formula	space group	case	method	electron work function [eV]
HfZr3Si5Se	Cmcm	(010) surface	r2SCAN	4.92
ZrSn2	P6222	(10-10) surface	r2SCAN	3.86
Ac3P2S	Immm	(010) surface	r2SCAN+rVV10	2.35
Co₂MnNb	Fm3̄m	(211) surface	r2SCAN	4.04
Hf₃Ge₂B₄	P3̄m1	(0001) surface	r2SCAN	4.98
Be₄Cu₆ThY	P6/mmm	(101̄1) surface	r2SCAN	3.73
AuCuTi₂Si₂	Pmn2₁	(120) surface	r2SCAN	4.60
Re25Cd4	I-43m	(100) surface	r2SCAN	4.63
Ta₅S₂	I4/mmm	(001) surface	r2SCAN+rVV10	3.97
RhHg4	Im-3m	(211) surface	r2SCAN+rVV10	4.17
Ta2ReZn	Fm-3m	(210) surface	PBEsol	4.30
AgAc₅S₄	P4/mmm	(110) surface	r2SCAN+rVV10	2.35
V₂Ta₃B₁₂	P6/mmm	(0001) surface	r2SCAN	6.43
Gd2IrTe	P21/m	(001) surface	r2SCAN+rVV10	4.41
monoclinic cobalt diantimonide	P2₁/c	(111̄) surface, spin polarization neglected	r2SCAN	4.43
Sc₄SeS₂	R3̄m	(101̄7) surface	r2SCAN	3.11
IrRuY₂	P4/mmm	(212) surface	r2SCAN	3.27
Co₃SiN₄	Pmn2₁	(110) surface	r2SCAN	5.02
GaCoSc₂	Fm3̄m	(111) surface	r2SCAN	3.05
Nb₅Se₄	I4/m	(110) surface	r2SCAN	3.73
Nb₂N₃	Pnma	(100) surface	r2SCAN	5.40
CuNiSb₂	Pnnm	(111) surface, spin polarization neglected	r2SCAN	4.55
AgMoO3	Pm-3m	(211) surface	r2SCAN	4.47
GaCuSr	P2₁3	(110) surface	r2SCAN	2.59
Mo₃Sc	Fm3̄m	(210) surface	r2SCAN	3.50
SnHfRh₂	P6₃/mmc	(101̄3) surface	r2SCAN	4.31
Hf₂CI₂	P3̄c1	(0001) surface	r2SCAN+rVV10	3.45
Hf₂SiC	P6₃/mmc	(101̄0) surface	r2SCAN	3.85
B2 AuMg	Pm3̄m	(221) surface	r2SCAN	3.91
TaTiB₃	Cmcm	(170) surface	PBEsol	4.72
Os₂ErHoB₄	P2₁/m	(101) surface	r2SCAN+rVV10	2.70
Nb₂S₃	Pnma	(100) surface	r2SCAN	6.17